{"formula": "amorphous SiO2 with 4.1 OH per nm²", "case": "reaction O-H* + O-SiH2Me* → (O)2SiHMe* + H2 (later ligand exchange; following O-H* + SiH3Me → O-SiH2Me* + H2; the grafted Si is bonded to one O of the surface), 1.45 nm² cell", "xc": "r2SCAN+rVV10", "remark": "one patch of a glass that a learned potential made", "Bader charge of the reacting Si atom at the transition state [e]": 3.05}
{"formula": "Cl/W(110) at a coverage of 4.7 atoms/nm²", "case": "recoil ejection of WCl2 from the surface, kick along the outward normal to the group WCl2 as a whole with ligands that it shared with its neighbours, which has 10 W-W and 4 Cl-W bonds to the surface and whose W lies 1.83 Å below the highest atom, 0.85 nm² cell at 0 K", "xc": "RPBE on r2SCAN geometries", "remark": "the same calculation in r2SCAN missed its lab check on differences between elements' cohesive energies", "frozen-atom removal energy (to take neutral WCl2 far away with every atom frozen) [eV]": 10.54}
{"formula": "the gas-phase dissociative electron attachment e⁻ + CrO2(OEt)2 → CrO2(OEt)⁻ + OEt", "xc": "ωB97M-V//ωB97X-D3(BJ)", "remark": "not checked against measurements; the double hybrid and the other functionals disagree; a structure keeps a stray imaginary mode", "thermochemical threshold energy at 0 K [eV]": 0.08}
{"formula": "amorphous Ga-Zn oxide (Ga:Zn = 2:1)", "case": "Zn atom (bonded to 5 O at 1.97 to 2.23 Å), defect-free, quenched sample 3", "xc": "r2SCAN with semicore states", "remark": "such values missed their lab check; a learned potential made the glass", "quadrupole coupling C_Q of ⁶⁷Zn [MHz]": -13.0}
{"formula": "the reaction Al(CH3)2Cl* → Al(CH3)2* + Cl* on Al-terminated Al3Ta(110) precovered with 8.6 C per nm²", "case": "1.4 nm² cell", "xc": "RPBE//rev-vdW-DF2", "remark": "this method puts whole depositions too far uphill; the surface itself rearranges; an adsorbed state may be short-lived; it may split as it lands; the layer rearranges into a higher form than its reference, and a lower one may exist; the layer rearranges into a lower form than its reference; the layer has a lower arrangement that the search missed; may include a further rebuilding of the surface", "reaction energy (each species adsorbed separately) [eV]": -0.45}
{"formula": "aluminum nitride", "case": "complex of boron replacing aluminum and beryllium replacing aluminum, charge 0, spin 1/2, about C1 symmetry, nucleus: Al with 4 N at 1.86 to 1.96 Å, 1.96 Å from the atom with the most spin", "xc": "DD-PBE0 on HSE06 geometries", "remark": "the isotropic part lacks core polarization", "isotropic ²⁷Al hyperfine coupling a [MHz]": -23.7, "axial ²⁷Al hyperfine coupling b (A∥ = a + 2b) [MHz]": 1.01}
{"formula": "zinc blende GaN co-doped with 25% Mg and 25% Sn on the cation sites", "case": "stress-free, one quasi-random Ga24Mg12Sn12N48 cell", "xc": "r2SCAN+rVV10", "effective coordination number of N": 3.9, "mean bond length of N [Å]": 2.007}
{"formula": "gaseous Y(NHMe)3", "case": "name: tris(methylamido)yttrium", "xc": "G0W0@ωB97X-D3(BJ)//ωB97X-D3(BJ)", "remark": "not checked against measurements", "binding energy of occupied level 1 (counted from the highest, with levels of like energy grouped) [eV]": 8.0, "binding energy of occupied level 2 (counted from the highest, with levels of like energy grouped) [eV]": 8.3, "binding energy of occupied level 3 (counted from the highest, with levels of like energy grouped) [eV]": 10.6, "binding energy of occupied level 4 (counted from the highest, with levels of like energy grouped) [eV]": 11.1, "binding energy of occupied level 5 (counted from the highest, with levels of like energy grouped) [eV]": 13.2, "binding energy of occupied level 6 (counted from the highest, with levels of like energy grouped) [eV]": 13.6}
{"formula": "gaseous Rh(C5Me5)(cod)", "case": "name: (1,5-cyclooctadiene)(pentamethylcyclopentadienyl)rhodium", "xc": "G0W0@ωB97X-D3(BJ)//ωB97X-D3(BJ)", "remark": "not checked against measurements", "binding energy of occupied level 13 (counted from the highest, with levels of like energy grouped) [eV]": 12.7, "binding energy of occupied level 14 (counted from the highest, with levels of like energy grouped) [eV]": 13.2, "binding energy of occupied level 15 (counted from the highest, with levels of like energy grouped) [eV]": 13.5, "binding energy of occupied level 16 (counted from the highest, with levels of like energy grouped) [eV]": 13.8, "binding energy of occupied level 17 (counted from the highest, with levels of like energy grouped) [eV]": 14.2, "binding energy of occupied level 18 (counted from the highest, with levels of like energy grouped) [eV]": 14.4}
{"formula": "atomic Si adsorbed on Si-terminated NiSi2(111) precovered with 15.6 Si per nm²", "case": "1.15 nm² cell", "xc": "rev-vdW-DF2", "remark": "this method missed its lab check on clean surfaces; the surface itself rearranges", "formation energy (against SiH4(g) and H2(g)) [eV]": 0.73, "change in adsorption energy from the clean surface (positive if weaker) [eV]": 0.86}
{"formula": "gaseous Cu(nacnac)(SMe2)", "case": "name: (dimethyl sulfide)(N,N'-dimethyl-2,4-pentanediiminato)copper", "xc": "ωB97M-V without VV10//ωB97X-D3(BJ)", "remark": "not checked against measurements", "mean static electronic polarizability [Å³]": 27.4}
{"formula": "H at an O vacancy site in amorphous In Ti oxide with In and Ti in the atomic ratio 5:1", "case": "mean over sites", "xc": "HISS", "remark": "a learned potential made the glass; not checked against measurements; leaves out levels buried in the valence band, so may be too shallow; some of its traps are shallow in r2SCAN, and may ionise in a larger cell", "filled Kohn-Sham defect level relative to the conduction band minimum (charge -1) [eV]": -1.53}
{"formula": "gallium arsenide", "case": "complex of a gallium antisite on the arsenic site and an arsenic vacancy, in its lowest form at each charge", "xc": "r²SCAN", "transition level above valence band (0/-1) [eV]": 0.32, "pressure coefficient of the transition level's height above the valence band (0/-1) [meV/GPa]": 13, "pressure coefficient of the transition level's depth below the conduction band (0/-1) [meV/GPa]": 98}
{"formula": "H2 adsorbed on Ru(10-15) precovered with 1.8 chd per nm²", "case": "1.69 nm² cell, chd: 1,3-cyclohexadiene", "xc": "rev-vdW-DF2", "remark": "this method missed its lab check on clean surfaces; an adsorbed state may be short-lived; it may split as it lands; the clean surface's cell may differ in width", "change in adsorption energy from the clean surface (positive if weaker) [eV]": 0.06}
{"formula": "the reaction Al(CH3)2Cl* → Al(CH3)Cl* + CH3* on Al-terminated RuAl(100) precovered with 2.5 acac per nm²", "case": "1.61 nm² cell, acac: acetylacetonate", "xc": "harmonic transition-state theory on rev-vdW-DF2", "remark": "this method missed its lab check on clean surfaces' barriers; the saddle has no imaginary mode on a rigid slab; may be too fast, as any rise to the separated fragments isn't counted", "log10 of the forward rate constant in s⁻¹ (200 °C)": 0.6, "log10 of the forward rate constant in s⁻¹ (300 °C)": 2.6, "log10 of the forward rate constant in s⁻¹ (400 °C)": 3.9}
{"formula": "a shorted capacitor of wurtzite Ga0.67Sc0.33N (0001) between Ti-ended TiB2(0001) electrodes", "case": "8 cation planes thick, ordered alloy with zigzag chains of the rarer cation, AlB2-type TiB2 strained to fit the film, single domain", "xc": "LDA on r2SCAN+rVV10 geometries", "remark": "the same calculation in HSE06 missed its lab check; the electrode is strained by up to 5.3%; an interface reacted; rough, as the potential in the film isn't linear", "electron barrier (interface that the polarization points away from) [eV]": 0.71, "electron barrier (interface that the polarization points toward) [eV]": 1.06, "hole barrier (interface that the polarization points away from) [eV]": 2.33, "hole barrier (interface that the polarization points toward) [eV]": 1.99}
{"formula": "ordered Mg₀.₅Zn₀.₅Se", "sg": "P4̄m2", "case": "cobalt replacing zinc, an ordered alloy", "xc": "r2SCAN+rVV10 with HSE06 band edges", "remark": "such peaks were too low in GaN; this method missed its lab check on levels", "emission peak if radiative (hole capture at charge -1) [eV]": 2.43}
{"formula": "OH-terminated m-HfO₂(1̄11) (terminal OH: 2.3 nm⁻², bridging OH: 2.3 nm⁻²)", "case": "Si atom (bonded to 2 Cl, and to O of the surface) of intact adsorbed SiCl2, coverage 0.76 per nm²", "xc": "HSE06 ΔSCF on r2SCAN+rVV10 geometries", "remark": "not checked against measurements; at best metastable, as a reacted form is lower", "core-level Si 2p3/2 binding-energy shift (relative to Si bonded to 2 Cl in gaseous SiCl2) [eV]": -2.58}
{"formula": "the gas-phase dissociative electron attachment e⁻ + SeCl(NiPr2) → Se(NiPr2)⁻ + Cl", "xc": "B2GP-PLYP-D3(BJ)//ωB97X-D3(BJ)", "remark": "not checked against measurements", "thermochemical threshold energy at 0 K [eV]": 1.21}
{"formula": "zirconium carbide", "sg": "Fm3̄m", "case": "yttrium replacing zirconium, rich limits set by the pure elements or spontaneous vacancies, ignoring other compounds", "xc": "PBEsol on r2SCAN geometries", "remark": "not checked against measurements", "solution energy (Zr-rich, Y from bulk Y) [eV]": 0.92, "solution energy (C-rich, Y from bulk Y) [eV]": -0.05}
{"formula": "non-crystalline In-Ga oxide of metal composition In:Ga = 1:5", "case": "O atom (neighbours Ga at 1.86 Å (which has 4 O), Ga at 1.92 Å (3 O), Ga at 1.98 Å (5 O); 2.4 Å from the defect) at an O vacancy (charge 0; the missing O was bonded to 1 In and 2 Ga; nearest metals In at 1.4 Å, Ga at 1.5 Å, Ga at 2.5 Å, In at 3.4 Å and Ga at 3.6 Å), 1 eV broadening, energy scale calibrated to ZnO's measured peak", "xc": "r2SCAN with a full core hole", "remark": "not checked against measurements; a learned potential made the glass", "peak cross-section of the O K-edge absorption (1st of 3 peaks) [Mb]": 1.16, "peak cross-section of the O K-edge absorption (2nd of 3 peaks) [Mb]": 1.07, "peak cross-section of the O K-edge absorption (3rd of 3 peaks) [Mb]": 0.62}
{"formula": "the reaction SiH2I2* → SiH2I* + I* on Si-terminated IrSi(011) (axes b < a < c) precovered with 4.4 PF3 per nm²", "case": "1.57 nm² cell", "xc": "RPBE//rev-vdW-DF2", "remark": "the reactant is unbound in this method, so this means little", "activation barrier from the adsorbed reactant [eV]": 2.59}
{"formula": "a-InGaZnO (In:Ga:Zn = 2:3:1)", "case": "In atom (with a share of the trapped electrons; neighbours O at 2.14, 2.16, 2.17 and 2.28 Å; nearest metal In at 2.95 Å; 1.53 Å from the defect) at an O vacancy with one H 3.4 Å away (charge -1; as H on metal; the missing O was bonded to 2 In, 1 Ga and 1 Zn; the metals nearest to the vacant site are In at 1.5 Å, In at 1.8 Å, In at 2.6 Å, In at 2.8 Å and Ga at 3.4 Å)", "xc": "r²SCAN", "remark": "such values missed their lab check, which had only other elements; a learned potential made the glass; metals trap two of the electrons, and in HSE06 such forms are almost never as stable as charge +1", "quadrupole coupling C_Q of ¹¹⁵In [MHz]": -95, "field-gradient asymmetry η": 0.78}
{"formula": "CuAu-type In₀.₅Ga₀.₅As", "case": "osmium replacing gallium, In and Ga in alternate (001) planes (the real alloy is mostly random), charge +1, atom: In with 4 As at 2.62 to 2.68 Å, 4.2 Å from the defect", "xc": "PBEsol ΔSCF on r2SCAN geometries", "remark": "such values missed their lab check, which had only other elements; one k-point can split like atoms by about 0.3 eV", "core-level In 3d binding-energy shift (relative to the perfect crystal) [eV]": 0.10}
{"formula": "gaseous SnClBr3", "case": "name: tribromochlorotin", "xc": "G0W0@ωB97X-D3(BJ)//ωB97X-D3(BJ)", "remark": "not checked against measurements", "binding energy of occupied level 8 (counted from the highest, with levels of like energy grouped) [eV]": 25.6}
{"formula": "reaction Ir(cyclo[CCH2CH2CHCHCH2CH2CH])(Cp)* → Ir(Cp)* + cyclo[CCH2CH2CHCHCH2CH2CH]* on Ir(100)", "xc": "harmonic transition-state theory on r2SCAN+rVV10//rev-vdW-DF2", "remark": "the same calculation in rev-vdW-DF2 missed its lab check on barriers; the saddle is mainly another motion than the bond's breaking; further bonds break past the saddle", "log10 of the backward rate constant in s⁻¹ (300 °C, per site at unit coverages)": -0.5}
{"formula": "oxidative attack of HO₂⁻ on the Si–Si bond of the SiF₃–SiH₂SiH₃ cluster model of Si in water", "case": "3 further explicit waters, etchant at 1 mol/L, multistep oxidation", "xc": "PBE0-D3(BJ)/SMD//B3LYP-D4", "remark": "this method missed its lab check", "Gibbs energy of the fourth transition state relative to the separated reactants (2 Si-O bonds form, Si-Si breaks, O-O breaks and H transfer, 25 °C) [kJ/mol]": -25.9, "Gibbs energy of the product complex relative to the separated reactants (25 °C) [kJ/mol]": -567.6}
{"formula": "surface reaction RhCl(ads) → Rh(ads) + Cl(ads) on Rh(100)", "xc": "rev-vdW-DF2", "remark": "this method missed its lab check", "activation barrier from the adsorbed reactant [eV]": 0.17}
{"formula": "a 2-atom Zn cluster on monolayer MoSe2", "case": "lowest form found, unreacted with the surface", "xc": "r2SCAN+rVV10", "remark": "this method missed its lab check", "binding energy per atom against isolated adatoms (positive if bound) [eV]": 0.12, "energy to detach one atom as an isolated adatom [eV]": 0.23, "energy per atom relative to the bulk metal [eV]": 1.37, "binding energy per atom against free atoms (positive if bound) [eV]": 0.32}
{"formula": "one He atom on free-standing monolayer 1H-MoS2 with O in place of one S of the upper face", "xc": "transition-state theory on RPBE-D3(0) on r2SCAN+rVV10 geometries", "remark": "not checked against measurements; rough, by a factor of ten or more; no tunnelling", "log10 of the rate of crossing the barrier through the sheet in s⁻¹ (per opening, from the gas at 1 bar, 25 °C)": -90.4, "log10 of the rate of crossing the barrier through the sheet in s⁻¹ (per opening, from the gas at 1 bar, 400 °C)": -36.3}
{"formula": "monoclinic ZrO2", "sg": "P21/c", "case": "Ga on Zr's site next to Sr on Zr's site, charge -3, atom: O with 1 Ga at 1.87 Å, 1 Zr at 2.02 Å and 1 Sr at 2.36 Å, 1.9 Å from the defect", "xc": "r2SCAN ΔSCF", "remark": "such values missed their lab check", "core-level O 1s binding-energy shift (relative to the same site in the perfect crystal) [eV]": -1.15, "core-level O 1s binding-energy shift (relative to the mean over O's sites in the perfect crystal) [eV]": -1.37, "initial-state part of the O 1s shift (relative to the same site in the perfect crystal) [eV]": -1.22, "final-state (screening) part of the O 1s shift (relative to the same site in the perfect crystal) [eV]": 0.07}
{"formula": "a-GeSe", "case": "one Ar atom, at one cell's lowest site, centred 2.74 Å from the nearest atom of the undisturbed glass, closest contact Ar to Se 3.34 Å", "xc": "r2SCAN+rVV10", "remark": "not checked against measurements; a learned potential made the glass", "solution energy (from the free gas, negative if bound) [eV]": 0.17, "zero-point correction to the solution energy [eV]": 0.02}